[ωB97X-D3(BJ)] gas-phase abstraction Cu(N,N'-diisopropylacetamidinate) + NH2 → Cu(CH3CH(CH3)NC(CH2)NCH(CH3)CH3) + NH3, iPr-amd: N,N'-diisopropylacetamidinate: length of the first reactant's carbon–hydrogen bond undergoing reaction = 1.10 Å, Mayer bond order (MBO) of the reactive C–H bond in the first reactant = 0.94, Hirshfeld charge of Cu in the first reactant = 0.36 e, Hirshfeld charge of the reaction-site C atom in the first reactant = -0.11 e
[ωB97X-D3(BJ)] gas-phase abstraction Ir(MeCp)(chd) + F → Ir(cyclo[C(CH2)CHCHCHCH])(chd) + HF, chd: 1,3-cyclohexadiene: length of the first reactant's carbon–hydrogen bond undergoing reaction = 1.10 Å, Mayer bond order (MBO) of the reactive C–H bond in the first reactant = 0.96, Hirshfeld charge of Ir in the first reactant = 0.15 e, Hirshfeld charge of the reaction-site C atom in the first reactant = -0.11 e
[ωB97X-D3(BJ)] the transition state of the gas-phase abstraction Ti(CH3)Cl3 + CH3 → Ti(CH2)Cl3 + CH4, doublet path: length of the C-H bond being cleaved = 1.29 Å, Mayer bond order of the breaking C–H bond = 0.53, C-H distance (forming bond) = 1.41 Å, Mayer's bond order for the nascent carbon-hydrogen bond = 0.49
[ωB97X-D3(BJ)] transition state of the gas-phase abstraction reaction between Si(CH3)4 and NH2 to give Si(CH2)(CH3)3 and NH3, on the doublet potential energy surface: length of the C-H bond being cleaved = 1.30 Å, Mayer bond order of the breaking C–H bond = 0.56, N-H distance (forming bond) = 1.30 Å, Mayer's bond order for the nascent nitrogen-hydrogen bond = 0.51